Calculated properties

Q: What does r2SCAN+rVV10 give for a neutral antimony monovacancy (site 3 of 3) in GeBiSb<sub>3</sub>Te<sub>7</sub> in P3m1, trigonal (36-atom cell)?
A: The mean radial displacement of the defect's first coordination shell (positive outward) is 0.003 Å and the largest host-atom relaxation distance is 0.215 Å.